Simulation summary

tetragonal Fe$_2$Rh (I4/mmm) | r2SCAN | G-modulus 92 GPa | Young's modulus E 239 GPa
Mn2Fe2AsSe2 (P4/nmm), (001) surface | r2SCAN | surface energy γ 0.31 J m⁻²
tetragonal Cl$_4$Cs$_2$Sn (001) (I4/mmm) | r2SCAN+rVV10 | surface energy γ 0.15 J m⁻²
tetragonal Ga$_2$Se$_5$ (I4/m) | HSEsol | volume per atom 24.0 Å³/atom
NO2F (Aea2) | HSE06 | calculated band gap 6.75 eV
orthorhombic Bi$_4$CaNb$_2$O$_{11}$Te (Pmc2$_1$) | r2SCANh | calculated direct band gap 2.08 eV | D$_{calc}$ 7.88 g/cm3 | decomposition energy (negative if stable) -12 meV/atom
NiSmB4 (Cmmm) | r2SCAN (remark: 4f moments left out) | net spin moment 0.00 Bohr magnetons per atom
orthorhombic GeN$_2$Ti$_4$ (Cmcm) | r2SCAN | net spin moment 0.00 Bohr magnetons per atom
kesterite silver zinc tin sulfide | HSE06 | calculated direct band gap 1.64 eV
cubic antiperovskite Ca$_3$GeO (Pm$\bar{3}$m) | r2SCAN+rVV10 | ΔE$_f$ -1.78 eV/atom
tetragonal AlAs$_3$Pt$_7$Sr$_2$ (I$\bar{4}$m2) | r2SCAN | ω$_p$,mid/ω$_p$,max (principal values) 1 | flat-surface solar absorptance 44 % | visible light transmittance of a film 200 nm thick 0.00 % | Q$_{LSP}$ (−ε′/ε″) at 555 nm 0.17 | power reflection coefficient at 555 nm 52 % | reflectivity difference ΔR between polarisations at λ = 555 nm 8 points
orthorhombic BiLa$_2$NO$_3$TeTh$_2$ (Pmm2) | HSE06 | volume per atom 22.0 Å³/atom
hexagonal Be$_3$O$_4$Sr (P$\bar{6}$2c) | HSE06 | calculated direct band gap 5.73 eV
orthorhombic AgHg$_2$O$_4$P (Pbam) | r2SCAN | incompressibility 70 GPa
tetragonal CoFeO$_4$V (P4$_1$) | r2SCAN+U | ΔE$_f$ -1.90 eV/atom
orthorhombic MgO$_6$SrTe$_2$ (Pnma) | r2SCAN | calculated band gap 3.82 eV
cubic CuRhSnZr (F$\bar{4}$3m) | HSE06 | calculated band gap 0.17 eV
tetragonal GaLa$_2$Li$_2$Pr$_4$ (I4/mmm) | r2SCAN | volume per atom 31.6 Å³/atom
cubic Hf$_3$N$_3$O (I$\bar{4}$3m) | r2SCAN | ΔE$_f$ -2.21 eV/atom
triclinic Ir$_3$KTe$_8$ (P$\bar{1}$) | HSE06 | calculated direct band gap 0.75 eV
anti-ThCr2Si2-type BiLa$_2$O$_2$ | PBEsol | volume per atom 22.9 Å³/atom
cubic Bi$_2$CCa$_6$ (Fm$\bar{3}$m) | r2SCANh | ΔE$_f$ -0.68 eV/atom
hexagonal perovskite barium nickelate | r2SCAN | net spin moment 0.00 Bohr magnetons per atom
rhombohedral Bi$_3$Li$_5$MgSr (R3m), temperature: 300 | r2SCAN+rVV10 | maximum directional lattice thermal conductivity at room temperature from the Boltzmann transport equation with r2SCAN 1.80 W m⁻¹ K⁻¹ | r2SCAN-BTE orientationally averaged lattice thermal conductivity at room temperature in the isotopically pure limit 1.62 W m⁻¹ K⁻¹ | proportion of heat-carrying phonon scattering due to four-phonon interactions in an r2SCAN BTE calculation at room temperature 23.5 % | κ-weighted median phonon MFP (r2SCAN, BTE, 300 K) 29.5 nm | lattice thermal conductivity κ$_a$ at room temperature from r2SCAN BTE calculations 1.80 W m⁻¹ K⁻¹ | phonon thermal conductivity along b at room temperature from r²SCAN Boltzmann transport calculations 1.80 W m⁻¹ K⁻¹